First-principles data

* Au3InAl (P21/m): r2SCAN meta-GGA absorption of a small sphere in water (400 to 700 nm) 12 μm²/μm³, absorption of a small sphere in water (700 to 1350 nm) 2.3 μm²/μm³
* Pt$_{2}$Mg$_{9}$La (I4$_{1}$/amd, #141): r2SCAN meta-GGA absorption of a small sphere in water (400 to 700 nm) 22 μm²/μm³, absorption of a small sphere in water (700 to 1350 nm) 3.7 μm²/μm³
* InHf$_{2}$Mg (P4/mmm, #123): r2SCAN meta-GGA absorption of a small sphere in water (400 to 700 nm) 18 μm²/μm³, absorption of a small sphere in water (700 to 1350 nm) 6.9 μm²/μm³
* Zn$_{2}$RuZr$_{3}$ (P-3m1, #164): r2SCAN meta-GGA absorption of a small sphere in water (400 to 700 nm) 14 μm²/μm³, absorption of a small sphere in water (700 to 1350 nm) 3.7 μm²/μm³
* Cd$_{4}$Ca (Immm, #71): r2SCAN meta-GGA absorption of a small sphere in water (400 to 700 nm) 17 μm²/μm³, absorption of a small sphere in water (700 to 1350 nm) 4.1 μm²/μm³
* ZrTiFe2 (P4/mmm): r2SCAN meta-GGA absorption of a small sphere in water (400 to 700 nm) 13 μm²/μm³, absorption of a small sphere in water (700 to 1350 nm) 6.5 μm²/μm³
* Hf$_{3}$N$_{2}$ (R3m, #160): r2SCAN meta-GGA absorption of a small sphere in water (400 to 700 nm) 22 μm²/μm³, absorption of a small sphere in water (700 to 1350 nm) 6.5 μm²/μm³
* MoOs3 (P63/mmc): r2SCAN meta-GGA absorption of a small sphere in water (400 to 700 nm) 6.9 μm²/μm³, absorption of a small sphere in water (700 to 1350 nm) 4.4 μm²/μm³
* Zn$_{2}$Rh$_{3}$Mo (P4/mmm, #123): r2SCAN meta-GGA absorption of a small sphere in water (400 to 700 nm) 12 μm²/μm³, absorption of a small sphere in water (700 to 1350 nm) 4.1 μm²/μm³
* In$_{7}$AuBa$_{2}$ (P4mm, #99): r2SCAN meta-GGA absorption of a small sphere in water (400 to 700 nm) 14 μm²/μm³, absorption of a small sphere in water (700 to 1350 nm) 5.4 μm²/μm³
* Sn$_{2}$Au$_{9}$Sr$_{3}$ (Immm, #71): r2SCAN meta-GGA absorption of a small sphere in water (400 to 700 nm) 24 μm²/μm³, absorption of a small sphere in water (700 to 1350 nm) 3.9 μm²/μm³
* V3GeN (Cmcm): r2SCAN meta-GGA absorption of a small sphere in water (400 to 700 nm) 16 μm²/μm³, absorption of a small sphere in water (700 to 1350 nm) 4.1 μm²/μm³